Formula	System	Theory	Remark	Intrinsic-atomic-orbital (IAO) charge of Sn (ground state) [e]
amorphous InGaZn₄O₇ with an amorphous Al₂O₃ overlayer	added Sn atom (bonded to 6 O at 2.02 to 2.29 Å; 7.0 Å into the amorphous InGaZn4O7 from the interface) at Sn on Zn's site with added H (charge +3; 6.2 Å into the amorphous InGaZn4O7 from the interface) in a stack	HSE06	one small model of the interface; includes a wider rearrangement of the stack	1.61